[r2SCAN] CsRuIr3As4 [Pma2, No. 28]: net moment = 0.00 μB/atom
[PBEsol] Y5TaN6 [C2/m, No. 12]: net moment = 0.00 μB/atom